DFT results

compound; system; functional; remark; quadrupole coupling eQVzz/h of ⁷⁵As [MHz]
zinc-blende AsGa; Ag substituting for Ga (Ag_{Ga}), charge -1, spin 1/2, about C1 symmetry, nucleus: As with 4 Ga at 2.46 to 2.47 Å, 3.96 Å from the atom with the most spin; r²SCAN on HSE06 geometries; "sensitive to the k-mesh; rough, as it's sensitive to the k-mesh"; -7.14